* PtCo₆Ge₄ [P3m1, no. 156]: PBEsol (remark: without LO-TO splitting) highest phonon wavenumber at q = 0 (without LO–TO splitting) 322 cm^-1
* C₂₈H₂₀F₄N₆ [P2₁/m, no. 11]: optPBE-vdW (remark: doubtful: the cell isn't fully relaxed; without LO-TO splitting) highest phonon wavenumber at q = 0 (without LO–TO splitting) 3425 cm^-1